r2SCAN meta-GGA predicts that monoclinic Ca₄Bi₄O₈IBrCl₂ in Cm (remark: doubtful: the cell and its end members may not have kept one structure) has a Ca₄Bi₄O₈IBr₃–Ca₄Bi₄O₈ICl₃ mixing energy (Cm endmembers as reference) of 1.874 meV atom⁻¹.